First-principles data

Formula & System & Method & Remark & Reaction energy for chemisorption from the gas, with reaction at the surface (negative = exothermic) [eV] \\
\hline
EtSH adsorbed on bare bixbyite In2O3(111) & coverage 0.56 per nm², reacted: split into C2H5S (on In) and H (on O), 1 S-H bond opened & RPBE-D3//r²SCAN+rVV10 & not checked against measurements; other products may be lower & -2.05 \\
SiH4 adsorbed on bare monoclinic HfO2(001) & coverage 0.95 per nm², reacted: split into SiH3 (on Hf and O) and H (on Hf), 1 Si-H bond opened & RPBE-D3//r²SCAN+rVV10 & not checked against measurements; the surface is metastable, as it has a lower form; other products may be lower & -1.33 \\
HfI4 on bare alpha-Al2O3(0001) & coverage 0.73 per nm², reacted: split into HfI3 (on Al and O) and I (on Al), 1 Hf-I bond opened & r²SCAN+rVV10 & not checked against measurements; other products may be lower & -5.23 \\
SiH3(NEt2) adsorbed on bare Co(0001) & coverage 1.19 per nm², reacted: split into SiC4H11N (on Co) and 2 × H (on Co), 2 Si-H bonds opened & r²SCAN+rVV10 & this method missed its lab check; other products may be lower & -3.00 \\
C2H2(ads) on a-SiO2, OH site density 4.1 /nm² & coverage 0.69 per nm², reacted: 1 of its C on 1 O, 1 of its C on 1 Si, inserted into a surface bond, and in the surface 1 Si-O bond opened & HSE06-D3//r²SCAN+rVV10 & the same calculation in r2SCAN+rVV10 missed its lab check; one small patch, and a learned potential made the glass; the surface is metastable, as it has a lower form; other products may be lower & -1.47 \\
acetylacetone (enol) adsorbed on Si(111), with one H on each top Si atom & coverage 0.87 per nm², reacted: C5H9O2 (with H from the surface, on Si) & r²SCAN+rVV10 & not checked against measurements; other products may be lower & -1.09 \\
SiMe2(NMe2)2 adsorbed on TiN(111), with a full layer of O in the places of the next N, and H on one O in three & coverage 1.08 per nm², reacted: SiC6H19N2 (with H from the surface, unbound) & rev-vdW-DF2 & not checked against measurements; an idealized termination; other products may be lower & -1.16 \\
SiMe3(NEt2) adsorbed on Ru(0001), with a full layer of H in fcc hollows & coverage 0.99 per nm², reacted: SiC7H20N (with H from the surface, unbound) & vdW-DF2 & not checked against measurements; other products may be lower & -0.56 \\
atomic O adsorbed on Ge(100)-(2×1), with one H on each dimer atom & coverage 0.78 per nm², reacted: OH (with H from the surface, on Ge) & r²SCAN+rVV10 & not checked against measurements; other products may be lower & -5.34 \\
iPrOH adsorbed on bare θ-TaN(0001), ending in Ta & coverage 1.12 per nm², reacted: split into C3H7O (on Ta) and H (on Ta), 1 O-H bond opened & vdW-DF2 & the same calculation in r2SCAN+rVV10 missed its lab check; the surface is metastable, as it has a lower form; other products may be lower & -3.79 \\
HBr on fluorinated wurtzite ZnO(10-10) with 11.9 F/nm² & coverage 0.75 per nm², reacted: split into Br (on Zn) and H (on O), 1 Br-H bond opened & ωB97M-V//r²SCAN+rVV10 & not checked against measurements; the surface is metastable, as it has a lower form; other products may be lower & -1.46 \\
F2 adsorbed on bare Pt(111) & coverage 0.94 per nm², reacted: split into 2 × F (on Pt), 1 F-F bond opened & vdW-DF2 & the same calculation in r2SCAN+rVV10 missed its lab check & -3.98 \\